First-principles data

r2SCAN+D3(BJ) predicts that monoclinic InBrF (C2/m) has a calculated band gap of 2.49 eV.
HSE06 predicts that BaTiRuO6 (P-31c) has a calculated band gap of 0.00 eV.
HSE06 predicts that orthorhombic Fr9SbP2 (Immm) has a calculated band gap of 0.45 eV.
PBEsol+D3 predicts that trigonal CdAl2SnO6 (P-3m1) (+2% biaxial strain in (0001), no Poisson relaxation) has a calculated band gap of 0.00 eV.
HISS predicts that orthorhombic SrCaIrPtSn4 (Amm2) (under biaxial strain of +0.5% in the (001) plane) has a calculated band gap of 0.00 eV.
PBEsol predicts that triclinic Mg4TiSnO8 (P-1) (-1.5% biaxial strain in (001), no Poisson relaxation) has a calculated band gap of 2.64 eV.
LDA gives Sn3S5Te (P31m) a calculated band gap of 0.81 eV.
PBEsol+SOC predicts that orthorhombic VRhCoIr (Pmmm) has a calculated band gap of 0.00 eV.
r2SCAN gives hexagonal cesium trichlorovanadate(II) a calculated band gap of 1.50 eV.
HSE06 predicts that tetragonal Ti2Nb2WRu3 (I4mm) has a calculated band gap of 0.00 eV.
HSE06 predicts that tetragonal Pb2CdTe3 (I4/mmm) (using the Hg2CdTe3 cell parameters) has a calculated band gap of 0.00 eV.
HSE06 gives tetragonal BaInSiF (P4/nmm) a calculated band gap of 0.00 eV.
r2SCAN predicts that orthorhombic AgCu5Sn2 (Pmm2) has a calculated band gap of 0.00 eV.
DD-r2SCANH gives MgSiO3 post-perovskite (Cmcm) (-3% biaxial strain in the (001) plane) a calculated band gap of 9.61 eV. When unstrained MgSiO3 (enstatite, Pbca) is measured, the band gap is 8.8 eV (300 K, normal-incidence specular reflectance).
GFN1-xTB (tight binding) predicts that monoclinic Ge10SiC (Cm) (external pressure of 2 GPa) has a calculated band gap of 0.00 eV.
SOGGA11 predicts that Hf2WS2Se4 (P3m1) has a calculated band gap of 0.00 eV.